DFT results

Crystal  Symmetry  System  Method  Result
tetragonal Y3Co2Ga  P4/mmm, tetragonal  (001) biaxial strain, ε = -2.25%  DFT-r2SCAN  density of states within about 0.2 eV of the Fermi energy 0.480 states/eV per atom; spin polarization near EF -3.85 %; largest single-site spin moment (m_max) 1.406 μ_B; strain energy per atom 9.648 meV atom⁻¹; mean biaxial stress (tension positive) -3.126 GPa
tetragonal Hf2Si  I4/mcm, tetragonal  (001) biaxial strain, ε = +1.2%  SCAN  density of states within about 0.2 eV of the Fermi energy 0.355 states/eV per atom
orthorhombic MoTa2W3  Amm2, orthorhombic  -  AM05  density of states within about 0.2 eV of the Fermi energy 0.445 states/eV per atom
tetragonal TiVCo2Bi2  P-4m2, tetragonal  constrained to the TiVCo2Sb2 lattice  DFT-r2SCAN  density of states within about 0.2 eV of the Fermi energy 0.390 states/eV per atom; spin polarization near EF 99.16 %; largest single-site spin moment (m_max) 1.617 μ_B
W4ZnGeC2  P-6m2  -  DFT (LDA)  density of states within about 0.2 eV of the Fermi energy 0.434 states/eV per atom
HfWCu  P4/nmm  -  MS-PBEl  density of states within about 0.2 eV of the Fermi energy 0.449 states/eV per atom
tetragonal LaRh2GaGe  I4mm, tetragonal  -  DFT-HSE06  density of states within about 0.2 eV of the Fermi energy 0.372 states/eV per atom
tetragonal Ni4InAl3  P4/mmm, tetragonal  -  DFT-HSE06  density of states within about 0.2 eV of the Fermi energy 0.283 states/eV per atom